Calculations on Cs3RbH4 (Pm-3m) with PBEsol yield a hole effective mass (harmonic mean over directions) of 0.569 mₑ, a Hill-averaged shear modulus GH of 7.76 GPa, an E_VRH of 18.75 GPa, a maximum zone-centre phonon frequency ω_max of the modelled cell of 523.1 cm⁻¹, an enthalpy of mixing ΔH_mix from the Fm-3m end members RbH and CsH of 7.870 meV per atom and a Poisson's ratio from the Hill-averaged bulk and shear moduli of 0.208.
Calculations on BaSrZrPbO6 (F-43m) with PBE (remark: doubtful) yield a hole effective mass (harmonic mean over directions) of 1.300 mₑ.
With revPBE, we obtain for a sheet of WMoSe2Te2 a hole effective mass (harmonic mean over directions) of 0.622 mₑ.
Calculations on ordered LaAl0.5Ga0.5Se3 (R3) with PBE yield a hole effective mass (harmonic mean over directions) of 0.841 mₑ and an enthalpy of mixing ΔH_mix from the R3c end members LaGaSe3 and LaAlSe3 of -0.099 meV per atom.
Calculations on Si3Ge2Sn (Imm2) with PBE (remark: doubtful: the gap is so narrow that the bands may be inverted) yield a hole effective mass (harmonic mean over directions) of 0.126 mₑ.
With PBE, we obtain for Bi3GaO6 (R3) (remark: doubtful) a hole effective mass (harmonic mean over directions) of 1.130 mₑ.
With PBEsol, we obtain for CsPbBrCl2 (Pmn21) a hole effective mass (harmonic mean over directions) of 1.643 mₑ and an enthalpy of mixing ΔH_mix from the Pnma end members CsPbBr3 and CsPbCl3 of 1.814 meV per atom.
Calculations on Bi2InSbS2Te4 (Pm) with PBE+D3(BJ) yield a hole effective mass (harmonic mean over directions) of 0.207 mₑ.